Calculated properties

r2SCAN on HSE06 geometries run on periclase (MgO), Na–N defect pair (Na(Mg)–N(O)), charge +1, spin 1/2, about Cs symmetry, nucleus: O with 1 N at 1.46 Å and 4 Mg at 2.01 to 2.26 Å, 1.46 Å from the atom with the most spin (remark: this charge is never the stable one; in a test radical the isotropic part was over 25% off the all-electron value) finished: isotropic ¹⁷O hyperfine constant A_iso = -20.1 MHz, anisotropic part b of the ¹⁷O hyperfine interaction (A∥ = a_iso + 2b) = -20.4 MHz